SiH₃N(CH₃)₂ adsorbed on (100)-oriented, Co/Si-terminated CoSi after prior adsorption of 3.4 CO per nm² (lateral cell area: 1.17 nm²) was studied in rev-vdW-DF2 (remark: an adsorbed state may be short-lived; it may split as it lands), where its longest silicon-hydrogen bond length in the adsorbate equals 1.89 Å.